DFT results

BEEF-vdW gives Mn$_4$NiC$_2$As (P$\bar{6}$m2, hexagonal) a ΔH$_f$ of -0.01 eV/atom.
rev-vdW-DF2 gives Mo$_2$VReTe$_8$ (Imm2, orthorhombic) (remark: doubtful: two programs disagree under rev-vdW-DF2) a hole effective mass (harmonic mean over directions) of 2.014 m_0.
HSE06 hybrid DFT gives GeC2N4 (Pn-3m) a calculated electronic band gap of 5.69 eV.
mBJ predicts that CaZrO$_3$ (P4/mbm, tetragonal) has an effective mass of electrons of 0.66 m_0.
GFN1-xTB (tight binding) gives Nb$_2$WMoSe$_8$ (Pmm2, orthorhombic) (uniaxial strain ε = +1.5% along [100]) (remark: doubtful: it relaxed to a cell whose proportions differ from the given one's by over 8%) an average volume per atom of 18.7 Å^3/atom.
PET-OMAD-S (machine-learned potential) gives V$_2$CrFe (Fm$\bar{3}$m, cubic) (sheared by +4.5% between the [110] and [001] axes) an E$_{strain}$ of 5.552 meV/atom and a shear stress component of 3.442 GPa.
r2SCAN meta-GGA gives Mg$_3$Zn$_4$Se$_7$ (R3m, rhombohedral) a calculated electronic band gap of 2.10 eV.
r2SCAN+D3(BJ) predicts that CO$_2$ (Pbcn, orthorhombic) (remark: doubtful) has a hole effective mass (harmonic mean over directions) of 3.047 m_0.
DFT-LDA gives Mg$_2$RhIn (Cmcm, orthorhombic) (sheared by +1.2% between the [001] and [010] axes) an average DOS within approximately ±0.2 eV of the Fermi level of 0.438 states/eV per atom.
DFT-LDA predicts that ScTi$_3$N$_4$ (P6$_3$/mmc, hexagonal) (remark: doubtful: it includes the strain energy of another functional's geometry) has a ΔH$_f$ of -2.20 eV/atom.
r2SCAN meta-GGA gives Ti2Co2Pd2GaAl (P-4m2) a calculated electronic band gap of 0.00 eV.
PET-MAD-S 1.6 (machine-learned potential) gives Ti3Ru2Cu (P4/mmm) a lowest zone-center optical phonon frequency (negative if imaginary) of 95.58 cm-1.
r2SCAN-L predicts that TiAg (Pm$\bar{3}$m, cubic) has an average DOS within approximately ±0.2 eV of the Fermi level of 0.796 states/eV per atom, an avg. Fermi velocity v$_F$ of 3.323 10⁵ m/s, a DOS spin polarization near E$_F$ of 7.12 % and a largest local spin magnetic moment μ$_{spin}$ of 0.830 Bohr magnetons.
HLE16 predicts that PbMg$_7$S$_6$Se$_2$ (P3m1, trigonal) has a calculated minimum direct band gap of 2.795 eV.
MACE-MPA-0 (machine-learned potential) predicts that PbSbAsO$_6$ (P312, trigonal) (remark: without LO-TO splitting) has a highest-frequency Γ mode without LO–TO splitting of 656 cm-1.
DFT (PBEsol) gives NaGaBi (C2/m, monoclinic) an average volume per atom of 28.4 Å^3/atom.
DFT (PBEsol) predicts that Fe$_3$Co$_2$Al$_3$ (R3m, rhombohedral) (P = 6 GPa) has a lattice parameter a of 3.936 angstrom, a lattice parameter c of 19.35 angstrom, a D$_{calc}$ of 7.028 g/cm³, an average nearest-neighbor distance of 2.388 angstrom, a distance from aluminum to the closest atom in its first coordination shell of 2.378 angstrom and a maximum first-shell bond length around aluminum of 2.790 angstrom.
M06 gives BaLi$_2$HfSe$_4$ (I$\bar{4}$2m, tetragonal) a calculated minimum direct band gap of 4.131 eV.
r2SCAN meta-GGA gives PtAu4 (Immm) an average volume per atom of 17.0 Å^3/atom.
PET-OMAD-S (machine-learned potential) predicts that Pd3Sb2Sn3 (R-3m) has an elastic constant C$_{44}$ of 41.90 GPa, a Poisson's ratio (Hill) of 0.415, a speed of sound (longitudinal, polycrystalline) of 3.369 km/s, a transverse acoustic velocity v$_T$ in polycrystalline form of 1.282 km/s and an elastic Debye temperature θ$_D$ of 156.6 K.
PBEsol+SOC predicts that CdRhTe (F$\bar{4}$3m, cubic) has a calculated electronic band gap of 0.00 eV.
r2SCAN+rVV10 predicts that Hf$_2$TiS$_2$Se$_4$ (P$\bar{3}$m1, trigonal) has a lattice parameter a of 3.648 angstrom, a lattice parameter c of 18.08 angstrom, a D$_{calc}$ of 6.252 g/cm³ and an average nearest-neighbor distance of 2.589 angstrom.
r2SCAN meta-GGA predicts that Mg$_2$Zr$_2$CoPdIn$_2$ (P$\bar{4}$m2, tetragonal) has an average volume per atom of 18.6 Å^3/atom.
PBE0 predicts that Si$_3$As$_4$ (P$\bar{4}$3m, cubic) (uniaxial strain ε = -3% along [111]) has a calculated minimum direct band gap of 1.454 eV.
PET-OMat-S (machine-learned potential) predicts that Ti4CrNi3 (P4/mmm) has a compression modulus of 149 GPa.
r2SCAN meta-GGA gives CaSbO3 (C2/m) an elastic Debye temperature θ$_D$ of 435.1 K.
rVV10 gives CsRbCu2F6 (I422) (remark: doubtful: it includes the strain energy of another functional's geometry) a ΔH$_f$ of -2.23 eV/atom.
TM predicts that Cs$_3$RuO$_4$ (I4/mmm, tetragonal) (remark: doubtful: it includes the strain energy of another functional's geometry) has a ΔH$_f$ of -1.28 eV/atom.
PBEsol+SOC predicts that Fe$_3$AlGe$_2$ (P6/mmm, hexagonal) (ferromagnetically ordered) has an average DOS within approximately ±0.4 eV of the Fermi level of 0.648 states/eV per atom, a largest local spin magnetic moment μ$_{spin}$ of 1.463 Bohr magnetons and a maximum magnitude of the site-projected orbital moment of 0.050 Bohr magnetons.
DFT (PBEsol) predicts that ScNiCr$_2$O$_6$ (R3, rhombohedral) (remark: not the ground state) has an average DOS within approximately ±0.2 eV of the Fermi level of 0.566 states/eV per atom, a DOS spin polarization near E$_F$ of 99.96 % and a largest local spin magnetic moment μ$_{spin}$ of 2.514 Bohr magnetons.
WC predicts that Mg$_2$SnSe$_4$ (I$\bar{4}$2m, tetragonal) has an effective mass of electrons of 0.22 m_0.
PET-MAD-S 1.6 (machine-learned potential) predicts that Pd4Cu5 (C2/m) has a ΔH$_f$ of -0.10 eV/atom.